Simulation summary

* β-ZrF₄ (1̄11) facet, reaction ZrCl2* + F* + HCl(g) → ZrCl3* + HF(g) at a top Zr atom (originally bonded to 6 F), 1.80 nm² slab cell: RPBE//r2SCAN+rVV10 (remark: not checked against measurements; a state may be metastable) ΔE of ligand uptake 0.62 eV
* fluorinated α-Al2O3(0001), with 10.2 F per nm², reaction Al* + PMe3(g) → Al(PMe3)* at a top Al atom (originally bonded to 3 F and 3 O), in a rebuilt form of the surface, 1.37 nm² cell: r2SCAN+rVV10 (remark: not checked against measurements; a state may be metastable; the starting site has a lower form; the surface has many rebuilt forms, and lower ones may exist) ΔE of ligand uptake -2.20 eV
* five-coordinate site of GaF₃(011̄2), reaction Ga* + TMEDA(g) → Ga(TMEDA)* (TMEDA = tetramethylethylenediamine) at a top Ga atom (originally bonded to 5 F), 2.01 nm² slab cell: RPBE//r2SCAN+rVV10 (remark: not checked against measurements) ΔE of ligand uptake -0.45 eV
* bare rutile SnO2(110), reaction Sn* + Hhfac(g) → Sn(hfac)* + H* (on O) at a top Sn atom (originally bonded to 5 O), 1.29 nm² cell: rev-vdW-DF2//r2SCAN+rVV10 (remark: not checked against measurements; sensitive to the slab's thickness) ΔE of ligand uptake -2.51 eV
* α-AlF3(01-12) with one added AlF3 unit, reaction Al* + TMEDA(g) → Al(TMEDA)* (TMEDA = tetramethylethylenediamine) at the added Al atom (originally bonded to 5 F), 1.92 nm² cell: ωB97M-V//r2SCAN+rVV10 (remark: not checked against measurements) ΔE of ligand uptake -2.82 eV
* delta-ZnCl₂ (100), reaction Zn(NMe3)* + NMe3(g) → Zn(NMe3)2* at a top Zn atom (originally bonded to 4 Cl), 1.82 nm² slab cell: ωB97M-V//r2SCAN+rVV10 (remark: not checked against measurements; a state may be metastable; includes a rearrangement of the surface) ΔE of ligand uptake -0.44 eV
* LiF(100), reaction Li* + F* + Sn(acac)2(g) → Li(acac)* + SnF(acac)(g) at a top Li atom (originally bonded to 5 F), 1.18 nm² cell: ωB97M-V//r2SCAN+rVV10 (remark: not checked against measurements) ΔE of ligand uptake 0.79 eV
* (101̄4) facet of MgCl₂, reaction Mg* + Cl* + NH3(g) → Mg(NH2)* + HCl(g) at a top Mg atom (originally bonded to 5 Cl), 1.56 nm² slab cell: ωB97M-V//r2SCAN+rVV10 (remark: not checked against measurements) ΔE of ligand uptake 0.97 eV
* m-HfO₂(1̄11) fluorinated to 18.3 F per nm², reaction Hf(OCH3)2* + F* + CH3OH(g) → Hf(OCH3)3* + HF(g) at a top Hf atom (originally bonded to already come out onto the surface, 6.3 Å from its site, and has 6 F), rebuilt surface, 1.31 nm² simulation cell: HSE06-D3(BJ)//r2SCAN+rVV10 (remark: not checked against measurements; includes a rearrangement of the surface; the surface has many rebuilt forms, and lower ones may exist; the surface is metastable, as it has a lower form) ΔE of ligand uptake 0.16 eV
* ScF₃(100) surface at a six-coordinate site, reaction Sc(acac)* + F* + Hacac(g) → Sc(acac)2* + HF(g) at a top Sc atom (originally bonded to 6 F), 1.62 nm² slab cell: r2SCAN+rVV10 (remark: not checked against measurements; a state may be metastable; crowded by its periodic images) ΔE of ligand uptake 0.10 eV
* (001) facet of SnF₄, reaction Sn* + NH3(g) → Sn(NH3)* at a top Sn atom (originally bonded to 6 F), 1.65 nm² slab cell: RPBE//r2SCAN+rVV10 (remark: not checked against measurements) ΔE of ligand uptake -1.31 eV
* (110) facet of ZnF₂, reaction Zn(hfac)* + F* + Hhfac(g) → Zn(hfac)2* + HF(g) at a top Zn atom (originally bonded to 5 F), 1.65 nm² slab cell: RPBE//r2SCAN+rVV10 (remark: not checked against measurements; a state may be metastable) ΔE of ligand uptake 2.05 eV
* fluorinated wurtzite ZnO(10-10), with 11.9 F per nm², reaction Zn* + F* + Si(CH3)3(OCH3)(g) → Zn(OCH3)* + SiF(CH3)3(g) at a top Zn atom (originally bonded to 4 F and 1 O), 1.34 nm² cell: ωB97M-V//r2SCAN+rVV10 (remark: not checked against measurements; the surface is metastable, as it has a lower form) ΔE of ligand uptake -0.58 eV
* (110) facet of MgF₂, reaction Mg* + F* + CH3OH(g) → Mg(OCH3)* + HF(g) at a top Mg atom (originally bonded to 5 F), 1.58 nm² slab cell: HSE06-D3(BJ)//r2SCAN+rVV10 (remark: not checked against measurements) ΔE of ligand uptake 0.59 eV
* HfO₂(1̄11) (monoclinic, chlorinated surface, 9.2 Cl/nm²), reaction Hf* + en(g) → Hf(en)* (en = ethylenediamine) at a top Hf atom (originally bonded to 4 O and 3 Cl), 1.31 nm² slab cell: HSE06-D3(BJ)//r2SCAN+rVV10 (remark: not checked against measurements; includes the strain of a crowded layer; may include a rearrangement of the surface) ΔE of ligand uptake -2.21 eV
* bare m-ZrO₂(1̄11) surface, reaction Zr* + Hacnac(g) → Zr(acnac)* + H* (on O) (acnac = 4-iminopent-2-en-2-olate) at a top Zr atom (originally bonded to 6 O), 1.33 nm² slab cell: r2SCAN+rVV10 (remark: not checked against measurements) ΔE of ligand uptake -2.37 eV
* HfF4(100) with one added HfF4 unit, reaction HfBr2* + F* + SiBr4(g) → HfBr3* + SiFBr3(g) at the added Hf atom (originally bonded to 6 F), 1.52 nm² cell: RPBE//r2SCAN+rVV10 (remark: not checked against measurements) ΔE of ligand uptake -0.05 eV
* (111) facet of CaF₂, reaction Ca* + F* + Hacac(g) → Ca(acac)* + HF(g) at a top Ca atom (originally bonded to 7 F), 1.52 nm² slab cell: HSE06-D3(BJ)//r2SCAN+rVV10 (remark: not checked against measurements) ΔE of ligand uptake 0.33 eV
* (100) facet of HfF₄, reaction HfCl3* + F* + SiCl4(g) → HfCl4* + SiFCl3(g) at a top Hf atom (originally bonded to 6 F), 1.52 nm² slab cell: RPBE//r2SCAN+rVV10 (remark: not checked against measurements; a state may be metastable) ΔE of ligand uptake 0.46 eV
* (111) facet of CdF₂, reaction Cd* + F* + CH4(g) → Cd(CH3)* + HF(g) at a top Cd atom (originally bonded to 7 F), 1.50 nm² slab cell: rev-vdW-DF2//r2SCAN+rVV10 (remark: not checked against measurements; a state may be metastable) ΔE of ligand uptake 1.90 eV
* (0001) facet of LaF₃, reaction La(CH3)* + F* + CH4(g) → La(CH3)2* + HF(g) at a top La atom (originally bonded to 9 F), 1.33 nm² slab cell: ωB97M-V//r2SCAN+rVV10 (remark: not checked against measurements) ΔE of ligand uptake 2.99 eV
* (101̄4) facet of NiCl₂, reaction Ni* + Cl* + C2H6(g) → Ni(C2H5)* + HCl(g) at a top Ni atom (originally bonded to 5 Cl), 1.44 nm² slab cell: HSE06-D3(BJ)//r2SCAN+rVV10 (remark: not checked against measurements; another spin state is close in energy) ΔE of ligand uptake 2.52 eV
* clean (111) surface of bixbyite In₂O₃, reaction In* + iPrOH(g) → In(OiPr)* + H* (on O) at a top In atom (originally bonded to 5 O), 1.78 nm² slab cell: rev-vdW-DF2//r2SCAN+rVV10 (remark: not checked against measurements; a state may be metastable) ΔE of ligand uptake -0.58 eV
* (011̄2) facet of InF₃, reaction InCl* + F* + HCl(g) → InCl2* + HF(g) at a top In atom (originally bonded to 6 F), 1.17 nm² slab cell: RPBE//r2SCAN+rVV10 (remark: not checked against measurements; a state may be metastable) ΔE of ligand uptake 0.18 eV